Calculated properties

formula	symmetry	system	functional	remark	result
NaAuO2	Cmcm	-	HSE	-	calculated widest gap near the Fermi level 2.806 eV; calculated gap between filled and empty levels 2.806 eV
orthorhombic InAg	Pmma, No. 51	-	vdW-DF-cx	-	density of states within about 0.4 eV of the Fermi level 0.291 states/eV per atom
(10-10)-oriented trigonal Y3Pd2Zn surface	P-3m1, No. 164	12.8 Å film	PET-MAD-S 1.6 (machine-learned potential)	-	surface energy 1.22 J/m²
monoclinic La8Pt2Se2Te3S	C2/m, No. 12	-	PET-MAD-S 1.6 (machine-learned potential)	-	shear modulus (Hill average) 27.16 GPa; Young's modulus (Hill average) 70.76 GPa; highest zone-centre vibration of the computed cell 179.0 cm⁻¹; energy of mixing from La4PtSeS2 and La4PtSeTe2 in the Imma structure 41.77 meV/atom; Poisson's ratio (Hill average) 0.302; longitudinal speed of sound in a polycrystal 3.673 km/s
YRh2GaSi	P4/nmm	(100) surface, 8.1 Å film	r²SCAN+SOC	-	work function 4.06 eV
orthorhombic La2SeSO2	Cmc21, No. 36	-	GGA-PBEsol	-	volume 19.5 Å³ per atom
tetragonal Rb2MnCl4	I4/mmm, No. 139	-	LDA	-	calculated widest gap near the Fermi level 1.915 eV; calculated gap between filled and empty levels 1.915 eV
(11-20)-oriented rhombohedral HfTi2C2 surface	R-3m, No. 166	7.9 Å film	SOGGA	doubtful: it includes the strain energy of another functional's geometry	surface energy 3.11 J/m²
rhombohedral KCd2Zn2As3	R-3m, No. 166	P_As (4-fold site), 1 in 12	r²SCAN	-	substitution energy 0.04 eV
keatite (SiO2)	-	Ga_Si (site 1 of 2), 1 in 12	GGA-PBEsol	-	net spin moment of the cell 1 μB; largest spin moment on one atom 0.128 μB
orthorhombic SrLaVO4	Cmcm, No. 63	-	MACE-MPA-0 (machine-learned potential)	-	volume 13.9 Å³ per atom
cubic Ir7Ni	Fm-3m, No. 225	Pt_Ni, 1 in 4	GGA-PBEsol	-	density of states within about 0.4 eV of the Fermi level 1.189 states/eV per atom; spin polarisation near the Fermi level -0.07 %